Calculated properties

At the G0W0 with spin-orbit coupling level, trigonal GaSnS3 (P-31m, #162) shows a calculated band gap of 0.86 eV.